First-principles data

Task: estimate the r²SCAN result for a (110)-oriented CaCo2Ga3 surface (Cmcm) (top layer half a layer of Ga, then half a layer of Ga and Ca).
Answer: tensile surface stress averaged over directions 0.8 N/m

Q: What does r²SCAN give for the (110) surface of MnCu4Sn (F-43m) (ending in half a plane of Cu over MnCu2Sn)?
A: The tensile surface stress averaged over directions is 1.2 N/m.

Q: What does r²SCAN give for a (100)-oriented AuSn surface (P2_1/m) (top layer Au, then Sn)?
A: The tensile surface stress averaged over directions is 0.8 N/m.

Q: What does r²SCAN give for the (10-10) surface of Rh (P63/mmc) (ending in Rh over 2 Rh)?
A: The tensile surface stress averaged over directions is 2.6 N/m.

Q: What does r²SCAN give for the (102) surface of Ca5Zn2In (I4/mcm) (ending in CaZn over Ca)?
A: The tensile surface stress averaged over directions is 0.2 N/m.

Task: estimate the r²SCAN result for a (010)-oriented K3Ta2AsS11 surface (Cc) (top layer S, then 2 K).
Answer: tensile surface stress averaged over directions 0.1 N/m

Task: estimate the r²SCAN result for a (100)-oriented Heusler Co2FeSi surface (top layer half a layer of FeSi, then 2 Co).
Answer: tensile surface stress averaged over directions 3.5 N/m

Task: estimate the r2SCAN+rVV10 result for the (211) surface of BaS (Pm-3m) (ending in BaS over BaS).
Answer: tensile surface stress averaged over directions 0.6 N/m

Task: estimate the r²SCAN result for a (11-3)-oriented double perovskite La2ZnRhO6 surface (top layer O, then 3 O).
Answer: tensile surface stress averaged over directions 1.5 N/m

Q: What does r2SCAN+rVV10 give for a (101)-oriented LaAuSb2 surface (P4/nmm) (top layer Sb, then AuSb)?
A: The tensile surface stress averaged over directions is 0.6 N/m.

Q: What does r2SCAN+rVV10 give for the (101) surface of BiS2 (P21) (ending in S over Bi)?
A: The tensile surface stress averaged over directions is 0.3 N/m.

Task: estimate the r²SCAN result for a (-111)-oriented NdCuW2O8 surface (P-1) (top layer O, then O and O) (remark: 4f levels left out).
Answer: tensile surface stress averaged over directions 1.9 N/m

Q: What does r²SCAN give for a (110)-oriented ScGa surface (Cmcm) (top layer Ga, then Sc)?
A: The tensile surface stress averaged over directions is -0.1 N/m.

Task: estimate the r²SCAN result for a (111)-oriented Ca2Rh5B4 surface (Fmmm) (top layer half a layer of Rh, then Ca).
Answer: tensile surface stress averaged over directions 1.2 N/m

Q: What does r²SCAN give for a (11-20)-oriented In6Bi surface (R-3) (top layer half a layer of Bi, then In)?
A: The tensile surface stress averaged over directions is -0.1 N/m.

Task: estimate the r²SCAN result for a (100)-oriented CaPtSi surface (P2_13) (top layer Pt, then Ca).
Answer: tensile surface stress averaged over directions -0.3 N/m

Task: estimate the r²SCAN result for a (10-10)-oriented BaCuP surface (P6_3/mmc) (top layer half a layer of Ba, then CuP).
Answer: tensile surface stress averaged over directions -0.6 N/m

Task: estimate the r²SCAN result for a (13-40)-oriented thallium(I) phosphate surface (P6_3) (top layer half a layer of Tl2O2, then 2 Tl, PO, 2 O, half a layer of Tl2O2 and 2 Tl).
Answer: tensile surface stress averaged over directions 0.2 N/m

Q: What does r²SCAN give for a (001)-oriented Ca2Ir5B4 surface (Fmmm) (top layer half a layer of Ir, then Ca)?
A: The tensile surface stress averaged over directions is 1.0 N/m.

Q: What does r2SCAN+U give for a (100)-oriented BaV4O9 surface (P2/c) (top layer half a layer of Ba, then O)?
A: The tensile surface stress averaged over directions is -0.4 N/m.

Q: What does r²SCAN give for a (110)-oriented D03 Fe3Ga surface (top layer Fe3Ga, then Fe3Ga)?
A: The tensile surface stress averaged over directions is 2.0 N/m.

Q: What does r²SCAN give for a (001)-oriented AgRh(SO4)2 surface (C2/m) (top layer half a layer of Ag, then O)?
A: The tensile surface stress averaged over directions is 0.0 N/m.

Task: estimate the r²SCAN result for a (111)-oriented PuSn3 surface (Pm-3m) (top layer PuSn3, then PuSn3).
Answer: tensile surface stress averaged over directions 1.2 N/m

Task: estimate the r²SCAN result for a (001)-oriented Ba3SrIr2O9 surface (C2/c) (top layer half a layer of BaO, then O and Ir).
Answer: tensile surface stress averaged over directions -1.2 N/m

Task: estimate the r²SCAN result for the (103) surface of YCr2Si2 (I4/mmm) (ending in Cr over Si).
Answer: tensile surface stress averaged over directions 0.6 N/m

Q: What does r²SCAN give for a (001)-oriented Chevrel-phase CuMo3S4 surface (P-1) (top layer Cu, then S)?
A: The tensile surface stress averaged over directions is -1.3 N/m.

Task: estimate the r2SCAN+rVV10 result for the (40-1) surface of InSbS (C2/m) (ending in Sb over In).
Answer: tensile surface stress averaged over directions 0.2 N/m

Task: estimate the r²SCAN result for a (010)-oriented La6PtAg5 surface (Cmmm) (top layer Ag, then Ag and 2 La).
Answer: tensile surface stress averaged over directions 1.4 N/m

Task: estimate the r²SCAN result for a (0001)-oriented TiMoC2 surface (R-3m) (top layer half a layer of Ti, then C).
Answer: tensile surface stress averaged over directions 0.4 N/m

Task: estimate the r2SCAN+rVV10 result for the (01-12) surface of Cs3Tl2Cl9 (R-3c) (ending in half a plane of Cl over Cs).
Answer: tensile surface stress averaged over directions 0.2 N/m

Q: What does r²SCAN give for the (001) surface of Sr3Fe2O8 (C2/m) (ending in Sr over 2 O)?
A: The tensile surface stress averaged over directions is 0.9 N/m.

Q: What does r²SCAN give for a (21-34)-oriented Sc6AsO12 surface (R-3) (top layer ScO3, then Sc4AsO6)?
A: The tensile surface stress averaged over directions is 0.7 N/m.